Calculated properties

When a Zn atom (bonded to 4 O; 3.26 Å from the defect) at interstitial H (charge -1; as H on metal; nearest metals Ga at 1.6 Å, Ga at 2.1 Å, Zn at 3.3 Å, In at 3.3 Å and Ga at 3.3 Å) in am-InGaZnO4 is calculated with HSE06 on r²SCAN geometries (remark: such values missed their lab check; a learned potential made the glass; usually not the lowest form at this charge), the ⁶⁷Zn quadrupolar coupling constant C_Q is -19.6 MHz.
We ran PBEsol on rescaled r²SCAN geometries (VASP) on In on Si's site at the extrinsic stacking fault on (111) in Si in Fd-3m (charge -1, relative to its site in the bulk) (remark: not checked against measurements) and found that its segregation energy in a cubic-stacked layer 1.2 Å from the fault centre is -0.028 eV, its relative energy of the site with local hexagonal stacking at a distance of 2.0 Å from the middle of the fault is -0.061 eV and its relative energy of the site with local hexagonal stacking at a distance of 4.3 Å from the middle of the fault is -0.065 eV.